formula; symmetry; case; theory; remark; total spin magnetic moment of the cell [μB]; maximum local spin moment [μB]
ZnS; No. 156; point defect Na_Zn (site 2 of 8), 1 in 24; DFT-r2SCAN; doubtful; 0.130; 0.026
MnCa₂SbO₆; No. 12; point defect V_O[0] (3-fold site), 40-atom cell; DFT-PBEsol; not the ground state; 16; 3.285